Ge (space group Fd-3m), N on Ge's site at the extrinsic stacking fault on (111), charge 0, with its carrier, as in a heavily doped crystal, relative to its site in the bulk / PBEsol on rescaled r²SCAN geometries (VASP) (remark: not checked against measurements) / segregation energy in a cubic-stacked layer 1.2 Å from the fault centre: -0.027 eV / segregation energy in a hexagonally stacked layer 2.0 Å from the fault centre: -0.028 eV / segregation energy in a cubic-stacked layer 5.3 Å from the fault centre: -0.050 eV
GaP (space group F4̄3m), Zr_Ga at the (110) APB, boundary with a lateral offset from the ideal structure, +1 charge state, energy at its bulk site set to zero / PBEsol on rescaled r²SCAN geometries (VASP) (remark: not checked against measurements; the reference site may not be converged) / relative energy of the site adjacent to 3 P and 1 Ga atoms at a distance of 0.9 Å from the middle of the fault: 0.341 eV / site energy ΔE for 4-fold P coordination, 2.9 Å from the central plane of the planar defect: -0.128 eV
Al (space group Fm-3m), Cu on Al's site at the intrinsic stacking fault on (111), relative to its site in the bulk / PBEsol on rescaled r²SCAN geometries (VASP) (remark: not checked against measurements) / segregation energy in a hexagonally stacked layer 1.2 Å from the fault centre: 0.045 eV / segregation energy in a cubic-stacked layer 3.5 Å from the fault centre: 0.042 eV / segregation energy in a cubic-stacked layer 5.8 Å from the fault centre: -0.022 eV
Si (space group Fd3̄m), He interstitial at an extrinsic (111) SF, charge state 0, relative to its most stable bulk site / r²SCAN (VASP) (remark: not checked against measurements) / site energy ΔE for 4-fold Si coordination, 0.4 Å from the central plane of the planar defect: 0.018 eV / site energy ΔE for 6-fold Si coordination, 3.1 Å from the central plane of the planar defect: -0.345 eV
SiC (space group P6₃mc), Pb occupying the Si lattice site at a (4,4)-type quadruple Shockley fault lying in the (0001) plane, 4H polytype, Zhdanov notation read toward the Si face, charge state 0, relative to the same defect at the bulk h site / r²SCAN (VASP) (remark: not checked against measurements) / E_site (hexagonal stacking, 0.9 Å from the fault midplane toward the anion face): -0.006 eV / E_site at d = 1.6 Å from the fault center (cation-face side, cubic layer): 0.081 eV / segregation energy E_seg (negative if favorable) in locally cubic stacking, 3.5 Å from the fault center on the anion-face side: 0.055 eV / E_site at d = 4.1 Å from the fault center (cation-face side, cubic layer): 0.050 eV / segregation energy E_seg (negative if favorable) in locally cubic stacking, 13.5 Å from the fault center on the anion-face side: 0.092 eV
GaAs (space group F4̄3m), Ge_As at the (110) APB, boundary with a lateral offset from the ideal structure, -1 charge state, energy at its bulk site set to zero / HSE06 on r²SCAN geometries (VASP) (remark: not checked against measurements) / relative energy of the site adjacent to 1 As and 3 Ga atoms at a distance of 1.1 Å from the middle of the fault: -0.364 eV / site energy ΔE for 4-fold Ga coordination, 3.0 Å from the central plane of the planar defect: 0.052 eV
Ru (space group P6₃/mmc), Au solute atom at the (0001) surface, B ledge (close-packed, triangular-microfacet riser) in an alternating A/B step train on the (011̄9) vicinal plane, not reconstructed, 10.5 Å mean terrace width, one Au for each 8.1 Å of ledge, vs. Au occupying an outermost-layer Ru lattice site in the middle of the terrace / PBEsol (remark: not checked against measurements) / site energy E_site of an impurity substituting for a host Ru atom in the step-edge row: -0.18 eV / relative energy of the solute on a first-layer Ru lattice site at the base of the step: 1.07 eV / site energy as a step-attached adatom (extra Ru atom referenced to the bulk): 0.03 eV / E_site (solute adatom on the terrace, μ_Ru = E_bulk per atom): 0.64 eV
AlSb (space group F4̄3m), substitutional Te on the Sb site at the (111) intrinsic stacking fault, net charge +1, measured from its energy in the bulk on whichever side of the polar fault is lower in energy / HSE06 on r²SCAN geometries (VASP) (remark: not checked against measurements; uncertain by about 0.005 eV from the potential step across the fault) / E_site (hexagonal stacking, 0.5 Å from the fault midplane toward the anion face): -0.006 eV / E_site at d = 3.1 Å from the fault center (cation-face side, hexagonal layer): -0.006 eV
InP (space group F4̄3m), substitutional Sc on the In site at the (111) intrinsic stacking fault, 0 charge state, referenced to the corresponding site in the bulk / r²SCAN (VASP) (remark: not checked against measurements) / E_site at d = 0.4 Å from the fault center (cation-face side, hexagonal layer): -0.054 eV / E_site (hexagonal stacking, 3.0 Å from the fault midplane toward the anion face): -0.037 eV / E_site at d = 3.9 Å from the fault center (cation-face side, cubic layer): -0.024 eV / E_site at d = 10.7 Å from the fault center (cation-face side, cubic layer): 0.000 eV
InAs (space group F4̄3m), substitutional Sc on the In site at the (111) intrinsic stacking fault, 0 charge state, referenced to the corresponding site in the bulk / r²SCAN (VASP) (remark: not checked against measurements) / E_site at d = 0.4 Å from the fault center (cation-face side, hexagonal layer): -0.068 eV / E_site (hexagonal stacking, 3.1 Å from the fault midplane toward the anion face): -0.048 eV / E_site at d = 4.0 Å from the fault center (cation-face side, cubic layer): -0.028 eV / E_site at d = 11.1 Å from the fault center (cation-face side, cubic layer): 0.000 eV
Ag (space group Fm-3m), interstitial H at the intrinsic stacking fault on (111), relative to its lowest site in the bulk / RPBE on rescaled r²SCAN geometries (VASP) (remark: not checked against measurements) / site energy ΔE for 6-fold Ag coordination, 0.0 Å from the central plane of the planar defect: -0.010 eV